Calculated properties

VPd5Cu2 (space group I4/mmm)
functional: r²SCAN
main component V_zz of the EFG tensor at V: -2.35 ×10²¹ V/m²
vanadium electric field gradient (EFG) asymmetry parameter: 0.03
size of the V NMR quadrupolar coupling C_Q: 2.96 MHz
highest nuclear quadrupole resonance frequency of vanadium: 0.634 MHz
main component V_zz of the EFG tensor at Cu: -0.32 ×10²¹ V/m²
copper electric field gradient (EFG) asymmetry parameter: 0.36

monoclinic Rb3FeSe4 (space group C2, no. 5)
functional: r2SCAN+rVV10
number of 4p electrons per rubidium atom in filled states: 6.0
DOS-weighted average of E − E_VBM over occupied Rb 4p states: -10.94 eV
number of 3d electrons per iron atom in filled states: 6.3
DOS-weighted average of E − E_VBM over occupied Fe 3d states: -3.70 eV
number of 4p electrons per selenium atom in filled states: 4.9
DOS-weighted average of E − E_VBM over occupied Se 4p states: -1.95 eV

Sc3FeAl3Ge2 (space group P-62m)
functional: r²SCAN
remark: The state that began with all its spins parallel has lost its moments, and lies 52 meV per spin above this order in r2SCAN, which is far less than parallel spins do in the model. So its spins don't follow the model, and none of these values can be relied on
mean spins by Hirshfeld partitioning (Fe): 1.49 μB

trigonal MnCoGe (space group P3m1, no. 156)
functional: r2SCAN+SOC
magnetocrystalline anisotropy coefficient: 0.19 MJ/m³
magnetic anisotropy ΔE: 0.023 meV per magnetic atom

tetragonal Zr2FeCu (space group P4/mmm, no. 123)
functional: r2SCAN+SOC
magnetocrystalline anisotropy coefficient: -0.17 MJ/m³
magnetic anisotropy ΔE: -0.074 meV per magnetic atom

trigonal MgPdTeO6 (space group P-31c, no. 163)
functional: r2SCAN+SOC
intrinsic a-axis thermopower at 900 K: -10 μV K⁻¹
Seebeck tensor component S_cc at 900 K without doping: 877 μV K⁻¹

ZnAu2Cl8 (space group C2/c)
functional: r2SCAN+rVV10
main component V_zz of the EFG tensor at Au: -4.06 ×10²¹ V/m²
gold electric field gradient (EFG) asymmetry parameter: 0.78

monoclinic PdPt3Au (space group C2/m, no. 12), gold-197 Mössbauer spectra
functional: r²SCAN
quadrupole splitting ΔE_Q of Au: -0.58 mm/s
main component V_zz of the EFG tensor at Au: -5.47 ×10²¹ V/m²
gold electric field gradient (EFG) asymmetry parameter: 0.14

monoclinic Cu2MgIn2S5 (space group Cm, no. 8)
functional: GW (G0W0@r2SCAN)
computed energy gap: 1.23 eV

Ge(100) on KLaS2(10-14)
functional: r2SCAN+rVV10
interface dipole potential step ΔV: 1.59 eV

Sr2BiFeO6 (space group Fm-3m)
functional: r2SCAN+SOC
magnetic anisotropy ΔE: -1.0 meV per magnetic atom

tetragonal garnet CaGeO3, Ca antisite on the Ge site (Ca_Ge), 4b site (0, 0.25, 0.62)
functional: DD-RSH-CAM
remark: further charges may be stable
acceptor ionization energy (0/-1): 2.34 eV
(0/-1) charge transition level below the CBM: 4.06 eV

WMo2Se2S4 (space group P3m1), holes
functional: r2SCAN+SOC
remark: The undoped crystal's own electrons and holes change the coefficient by 10 μV/K or more up to 10¹⁹ per cm³ at 900 K, and the second set's often at heavier doping and lower temperature too. Those values hang on the gap, and on giving electrons and holes the same relaxation time. r2SCAN usually makes a gap too narrow. HSE06 gives these bands a gap of 1.08 eV
peak thermoelectric power factor per relaxation time at 600 K for a thermopower magnitude of 100 μV/K or more: 15 ×10¹⁰ W/(m K² s)

monoclinic SrAg2SnSe2S2 (space group C2, no. 5)
functional: GW (G0W0@r2SCAN)
computed energy gap: 1.12 eV

monoclinic V2Ni3Ir4 (space group C2/m, no. 12)
functional: r2SCAN+SOC
magnetocrystalline anisotropy coefficient: 0.45 MJ/m³
magnetic anisotropy ΔE: 0.11 meV per magnetic atom

tetragonal Sc2Ni9Zn (space group P4/mmm, no. 123)
functional: r2SCAN+SOC
magnetocrystalline anisotropy coefficient: 0.16 MJ/m³
magnetic anisotropy ΔE: 0.016 meV per magnetic atom
anisotropy field: 1.9 T
hardness parameter κ: 2.06
theoretical maximum energy product: 10 kJ/m³